## C13H11ClO4 [P-1]
r²SCAN+rVV10 results
E_above_hull: 222 meV/atom
cohesive energy Ec: 5.08 eV atom⁻¹
density ρ: 1.58 g/cm³

## FeAgZn2 [R-3m]
r2SCAN results
interband imaginary permittivity ε″ at 3 eV: 14
interband imaginary permittivity ε″ at 5 eV: 5.0

## Co3As [Cmcm]
r2SCAN results
hyperbolic window width: 0.00 eV
mean ε2 over 800–2500 nm (interband only, no Drude term): 45

## CsFeTi2O6 [C2/c]
r²SCAN+U results
net magnetization: 0.00 Bohr magnetons per atom

## HfVB2 [Amm2]
r2SCAN results
closest B–B contact distance: 1.80 Å
minimum V–B interatomic distance: 2.27 Å
minimum Hf–B interatomic distance: 2.43 Å

## ZnB2C8N8 [P-3m1]
r²SCAN+SOC results
spin splitting ΔEVB: 0.00 meV
valence-band linear Rashba/Dresselhaus spin-splitting coefficient: 0.00 eV Å
conduction-band spin splitting Δc: 0.00 meV
conduction-band spin-splitting constant α: 0.00 eV Å

## filled skutterudite YbFe4Sb12
r2SCAN results
5d orbital population per Yb atom (occupied states): 1.9
4f orbital population per Yb atom (occupied states): 13.8
mean energy of the filled ytterbium 4f states measured from the Fermi level: -0.37 eV
3d orbital population per Fe atom (occupied states): 7.0
mean energy of the filled iron 3d states measured from the Fermi level: -1.79 eV
5s orbital population per Sb atom (occupied states): 1.7

## FePdAl2 [P4/mmm]
r2SCAN results
ratio of absorption cross-section to particle volume for a small sphere suspended in water at wavelengths of 400 to 700 nm: 17 μm²/μm³
ratio of absorption cross-section to particle volume for a small sphere suspended in water at wavelengths of 700 to 1350 nm: 6.4 μm²/μm³